DFT results

The reaction La-O + CH3OH → La-OCH3 + H-O of one molecule with one La-O bond in non-crystalline La2O3 (isolated glass, no molecule, typical La–O bond 2.48 Å, attacked La with 7 O, leaving O bonded to 4 La, angles to the bond 93°, 98° and 103°) was studied in r2SCAN+rVV10 (remark: a learned potential made the glass), where its q_Bader(attacked La) equals 2.07 e and its QTAIM charge of the leaving O atom equals -1.40 e.
The reaction La-O + H2 → La-H + H-O of one molecule with one La-O bond in non-crystalline LaAlO3 (a single representative La–O bond, 2.68 Å, whose attacked La has 6 O nearest neighbours and whose leaving O has 1 Al and 3 La at angles of 92°, 100° and 141° to it, with the molecule next to the bond prior to reaction) was studied in r2SCAN+rVV10 (remark: a learned potential made the glass; other bonds change too), where its q_Bader(attacked La) equals 2.20 e, its QTAIM charge of the leaving O atom equals -1.51 e, its Bader charge q of the attacking H from the incoming molecule equals 0.02 e and its Bader effective charge of the H atom that undergoes transfer equals -0.06 e.